Ba2CaSnSe4 (space group P2/m) was studied in r2SCAN+rVV10, where its cell volume per atom equals 31.2 A^3/atom.
Within r2SCAN+rVV10, Cl4 Fr2 I2 Pd1 (space group I4/mmm) is found to have a CBM effective mass of 0.23 m0.